Computed values

Q: What does DFT-PBEsol give for adsorbed Cl* on the (111) facet of copper (Cu) (Fm-3m, cubic) (Cl adsorption midway between close-packed steps (type B, triangular microfacet), 1-fold coordinated by terrace Cu, Cl–Cl spacing 7.6 Å in the step direction, unreconstructed vicinal (332) with 11.7 Å terraces) (remark: not checked against measurements; on a coarse k-mesh; may be a saddle)?
A: The site energy referenced to the most favourable position at the centre of the terrace is 0.50 eV.